Formula  Space group  Case  Method  Remark  Result
trimolybdenum silicide (Mo3Si)  Pm-3n, #223  Cr3Si prototype, fully relaxed shear in the (011)[100] slip system  DFT-r2SCAN  past the first instability in r2SCAN  strain along the plane normal under 28% shear 2.6 %; strain along the plane normal under 29.7% shear 3.1 %; strain along the plane normal under 31.5% shear 3.5 %; strain along the plane normal under 35% shear 4.7 %
NiAl  Pm-3m  in shear on (110) along [1-10], other stresses relaxed  DFT-r2SCAN  past the first instability in r2SCAN  strain along the plane normal under 49% shear 8.8 %; strain along the plane normal under 52.5% shear 10.7 %; strain along the plane normal under 56% shear 12.8 %; strain along the plane normal under 57.8% shear 14.0 %; strain along the plane normal under 59.5% shear 15.2 %